Computed values

When RbNa2Li3P2 (space group R-3m) is calculated with PBEsol, the hole effective mass m_h* harmonically averaged over directions is 0.784 m₀, the Voigt–Reuss–Hill shear modulus is 13.39 GPa, the VRH-averaged elastic modulus E is 33.47 GPa, the elastic stiffness coefficient c11 is 32.76 GPa and the elastic stiffness coefficient c12 is 14.42 GPa. When triclinic BaSbH (space group P1) is calculated with AM05 (remark: doubtful), the hole effective mass m_h* harmonically averaged over directions is 0.541 m₀. We ran LDA on beta-PbO (space group Pbcm) (remark: doubtful) and found that its hole effective mass m_h* harmonically averaged over directions is 2.448 m₀. When zinc-blende cadmium monosulfide is calculated with TASK, the hole effective mass m_h* harmonically averaged over directions is 0.438 m₀. In experiments on CdS (phase not stated), the hole mass is 0.8 m_e (weighted average).